Computed values

Sr<sub>3</sub>Au<sub>3</sub>Zn<sub>2</sub> (space group Cmcm, no. 63); r2SCAN; electrons per atom (filled shells, Au 5d) 9.8; band centre from the Fermi level (filled shells, Au 5d) -4.74 eV; electrons per atom (filled shells, Zn 3d) 10; band centre from the Fermi level (filled shells, Zn 3d) -7.56 eV
AgCu<sub>3</sub>S<sub>3</sub> (space group R-3, no. 148); r2SCAN; width of hyperbolic range 0.23 eV; mean interband ε2 from 800 to 2500 nm 12
NiAlON (space group P4/nmm, no. 129); r2SCAN; theoretical band gap 0.00 eV
Sm<sub>2</sub>UN<sub>4</sub> (space group Pbam, no. 55); r2SCAN; hole mass (along b) 1.1 m_e; hole mass (along c) 1.3 m_e; hole mass (along a) 1.8 m_e
Nb4ZnInC2 (space group P-6m2); r2SCAN; interband ε2 (0.5 eV) 35; interband ε2 (0.75 eV) 33; interband ε2 (1 eV) 37; interband ε2 (1.25 eV) 33; interband ε2 (1.5 eV) 29; interband ε2 (2 eV) 17
Sc2Fe3Sn (space group P63/mmc); r2SCAN; net moment 0.00 μB/atom
CsRb2SbCl6 (space group R3); r2SCAN+rVV10; mean electron mass 6.80 m_e
Cs<sub>2</sub>NpI<sub>4</sub>Cl<sub>2</sub> (space group C2/m, no. 12); r2SCAN+U; theoretical least direct gap 1.62 eV; theoretical band gap with spin-orbit coupling 1.49 eV
In<sub>2</sub>TaBr<sub>8</sub> (space group P-1, no. 2); r2SCAN+rVV10; nearest neighbours (Ta–Br) 2.49 Å; nearest neighbours (In–Br) 2.63 Å
TlRe<sub>3</sub>Se<sub>4</sub>Cl<sub>2</sub> (space group P-1, no. 2); r2SCAN+rVV10; energy above hull 0.0 meV/atom; cohesive energy 4.70 eV/atom; density 8.09 g/cm³; formation energy with spin-orbit coupling -0.684 eV/atom
Ta<sub>10</sub>Al<sub>6</sub>B (space group P-31m, no. 162); r2SCAN; mean Bader charge (Ta) 0.29 e; mean Bader charge (Al) -0.18 e; mean Bader charge (B) -1.81 e
Zr<sub>5</sub>Si<sub>2</sub>P<sub>2</sub> (space group Cmce, no. 64); r2SCAN; volume 18.3 Å³/atom